Computed values

MACE-MPA-0+D3(BJ) (machine-learned potential) gives a sheet of MgSn3O4 (space group Pmm2) (2 layers) a cleaving energy of 0.6 J/m².